compound, space group, case, functional, remark, result
TaSiAs, P4/nmm, (001) surface, r2SCAN+rVV10, -, work function Φ 5.26 eV
Al2N3H3, Cmc2_1, -, DFT (r2SCAN), without LO-TO splitting, top zone-centre optical mode 3396 cm-1